Simulation summary

- reaction HCOOH* → HCO* + OH* on Ir(211) precovered with 1.6 hfac per nm², 1.82 nm² cell, hfac: hexafluoroacetylacetonate: harmonic transition-state theory on r2SCAN+rVV10//rev-vdW-DF2 (remark: the same calculation in rev-vdW-DF2 missed its lab check on clean surfaces' barriers; the barrier may be too high, as the path starts above the reactants' lowest state) 200 °C forward rate constant, log10(k/s⁻¹) 2.1, 300 °C forward rate constant, log10(k/s⁻¹) 3.8, 400 °C forward rate constant, log10(k/s⁻¹) 5.0, log10 of the reverse rate constant in s⁻¹ at 300 °C, per site at unit coverages -1.5
- the reaction Ru(chd)(CO)3* → Ru(cyclo[CH2CHCHCHCHCH])(CO)3* + H* on Ru(10-15) precovered with 5.9 O per nm², 1.69 nm² cell, chd: 1,3-cyclohexadiene: harmonic transition-state theory on optB88-vdW//rev-vdW-DF2 (remark: the same calculation in rev-vdW-DF2 missed its lab check on clean surfaces' barriers; a ligand is bound by another atom than usual; the layer rearranges into a higher form than its reference, and a lower one may exist; an adsorbed state may be short-lived; the search may have missed a lower arrangement of the layer; may be too fast, as any rise to the separated fragments isn't counted) 200 °C forward rate constant, log10(k/s⁻¹) 0.8, 300 °C forward rate constant, log10(k/s⁻¹) 3.0, 400 °C forward rate constant, log10(k/s⁻¹) 4.5